Computed values

Formula, Space group, System, Functional, Remark, Formation energy [eV]
In₆GaN₂As₅, R3m, "neutral Ga interstitial (Gaᵢ), 42-atom cell, from the pure elements", HSE06 hybrid DFT, doubtful: it includes the strain energy of another functional's geometry, -0.23
AlB2-type UB₂, -, "neutral vacancy on the B sublattice (V(B)), 36-atom cell, U-rich", DFT (PBEsol), -, 2.68
Nb₂MoGa₂, P4/mbm, "neutral Nb-on-Ga antisite defect (Nb(Ga)), 30-atom cell, from the pure elements", r²SCAN-L, doubtful: it includes the strain energy of another functional's geometry, 3.26
HfPdZn₄, P6/mmm, "neutral N in an interstitial position (Nᵢ), 36-atom cell, from the pure elements", PET-OMat-S (machine-learned potential), -, -0.54
Mg₃ZrIr₄, P4/mmm, "neutral vacancy on the Zr sublattice (V(Zr)), 32-atom cell, from the pure elements", DFT (PBEsol), -, 6.34
Nb₄InGaB₂, P6̄m2, "neutral Ga-on-In antisite defect (Ga(In)), 32-atom cell, from the pure elements", PET-OMat-S (machine-learned potential), -, -0.19
LaGaOSe₂, Pca2₁, "neutral vacancy on the O sublattice (V(O)), 40-atom cell, from the pure elements", SevenNet-l3i5 (machine-learned potential), -, 4.35
Tl₂MnSiSe₄, I4̄2m, "neutral Tl-on-Si antisite defect (Tl(Si)), 32-atom cell, from the pure elements", HSE06 hybrid DFT, not the ground state; doubtful: it includes the strain energy of another functional's geometry, 2.37